Within r2SCAN, tetragonal BaPtZn2Sn (I4mm) is found to have a colour CIELAB (L*) of 85, a colour CIELAB (a*) of -4, a colour CIELAB (b*) of 8 and a colour CIELAB (C*) of 9.